DFT results

FeGa2Rh3 [P-3m1, no. 164] / r²SCAN / λ at the reflectance dip: 720 nm / dip reflectance: 46 %